We ran DFT-PBEsol on Zn3STe2 (C222) and found that its energy of formation is -0.36 eV/atom.
We ran PET-OMAD-S (machine-learned potential) on HfIn2Cl2Br4 (C2/m) and found that its energy of formation is -1.28 eV/atom.
We ran DFT (LDA) on TaS2H (R3m) and found that its energy of formation is -1.08 eV/atom.
When SnIn2SrO6 (R3) is calculated with RPA@r2SCAN, the energy of formation is -2.14 eV/atom.